rhombohedral GaCuRh₂Sc₄ (R3̄m) was studied in DFT (r2SCAN), where its spectral position of the reflectivity minimum equals 540 nm and its reflectance R(λ_dip) equals 29 %.
tetragonal Al₃AgCa (I4mm) was studied in DFT (r2SCAN), where its spectral position of the reflectivity minimum equals 520 nm and its reflectance R(λ_dip) equals 53 %.
AgAu4Bi (F-43m) was studied in DFT (r2SCAN), where its spectral position of the reflectivity minimum equals 460 nm and its reflectance R(λ_dip) equals 46 %.
Within r2SCAN+rVV10, monoclinic Bi₄ZrHf (P2/m) is found to have a spectral position of the reflectivity minimum of 460 nm and a reflectance R(λ_dip) of 54 %.
orthorhombic VPdK₂Se₄ (Fddd) was studied in r2SCAN+rVV10, where its spectral position of the reflectivity minimum equals 480 nm and its reflectance R(λ_dip) equals 24 %.
Within DFT (r2SCAN), YMgZnAl (F-43m) is found to have a spectral position of the reflectivity minimum of 670 nm and a reflectance R(λ_dip) of 42 %.
Within DFT (r2SCAN), orthorhombic Pt₂LaSi (Cmcm) is found to have a spectral position of the reflectivity minimum of 510 nm and a reflectance R(λ_dip) of 36 %.
orthorhombic Sn₂AgSr (Cmcm) was studied in DFT (r2SCAN), where its spectral position of the reflectivity minimum equals 550 nm and its reflectance R(λ_dip) equals 45 %.
Within DFT (r2SCAN), hexagonal Al₃PdNi₂Hf₃ (P6̄2m) is found to have a spectral position of the reflectivity minimum of 740 nm and a reflectance R(λ_dip) of 52 %.
Within DFT (r2SCAN), cubic Cu₈SeS₅ (F4̄3m) is found to have a spectral position of the reflectivity minimum of 660 nm and a reflectance R(λ_dip) of 4 %.
inverse perovskite InDy₃N was studied in DFT (r2SCAN), where its spectral position of the reflectivity minimum equals 470 nm and its reflectance R(λ_dip) equals 48 %.
Mn2VAl (P4/mmm) was studied in DFT (r2SCAN), where its spectral position of the reflectivity minimum equals 570 nm and its reflectance R(λ_dip) equals 49 %.
tetragonal InMoZr₂ (P4/mmm) was studied in DFT (r2SCAN), where its spectral position of the reflectivity minimum equals 660 nm and its reflectance R(λ_dip) equals 50 %.
Within r2SCAN+rVV10, cubic Y₆SrTe₈ (Fm3̄m) is found to have a spectral position of the reflectivity minimum of 710 nm and a reflectance R(λ_dip) of 9 %.
rhombohedral Zn₂Cu₂Mg (R3̄m) was studied in DFT (r2SCAN), where its spectral position of the reflectivity minimum equals 650 nm and its reflectance R(λ_dip) equals 52 %.
monoclinic Pd₃ZrSc (C2/m) was studied in DFT (r2SCAN), where its spectral position of the reflectivity minimum equals 540 nm and its reflectance R(λ_dip) equals 39 %.